Computed values

r2SCAN predicts that monoclinic LaAgAl4 (space group C2/m, no. 12) has a Re ε_r at 633 nm wavelength of -8.6 and an ε_2 at 633 nm of 30.

r2SCAN gives orthorhombic Au2CuGa (space group Amm2, no. 38) a Re ε_r at 633 nm wavelength of -16 and an ε_2 at 633 nm of 18.